First-principles data

With r²SCAN, we obtain for MgSrP$_3$O$_2$N$_5$ in P2$_1$/c, #14 (calculated at 600 K) a lattice thermal conductivity of 2.5 W/(m K), an isotopically pure lattice thermal conductivity of 2.5 W/(m K), a lattice thermal conductivity in 100 nm grains of 2.1 W/(m K), a lattice thermal diffusivity of 0.83 mm²/s, an isochoric heat capacity of 2.97 MJ/(m³ K) and a heat capacity weighted anharmonic linewidth percent of frequency of 2.9.